Computed values

At the r2SCAN meta-GGA level, monoclinic Ag3Mg2AsO6 (C2/m, No. 12) shows a modulus of rigidity of 47 GPa and a modulus of elasticity in tension of 126 GPa.
At the r2SCAN meta-GGA level, the rhombohedral lanthanum indate (02-21) surface (R-3, No. 148) shows an E_surf of 0.76 J/m^2.